Simulation summary

Calculations on an O atom (bonded to O and Si of the surface) of adsorbed atomic O on α-cristobalite-phase SiO₂(101) with 4.9 surface Si-H species per nm² (coverage 0.61 per nm²) with r²SCAN ΔSCF on r²SCAN+rVV10 geometries (remark: not checked against measurements; at best metastable, as a reacted form is lower; a bond of the surface opens; less sure, as electrons probably drifted into a level that the hole pulls down) yield a XPS chemical shift of O 1s vs. O bonded to 2 H in H₂O(g) of -1.14 eV and an O 1s BE shift due to final-state effects, referenced to O with 2 bonded H neighbors in H₂O vapor of -2.99 eV.

Calculations on an O atom (bonded to 4 Hf at 2.13 to 2.30 Å; 3.4 Å from the defect's centre; 1.4 Å into the amorphous HfO2 from the interface) at interstitial H (charge +1; 1.9 Å into the amorphous HfO2 from the interface) in a stack of a-HfO₂/a-Al₂O₃ stack with r²SCAN ΔSCF on HSE06 geometries (remark: atoms' shifts narrowly missed their lab check; one small model of the interface; includes a wider rearrangement of the stack) yield an O 1s CLS vs. mean BE inside defect-free a-HfO₂ of 0.89 eV.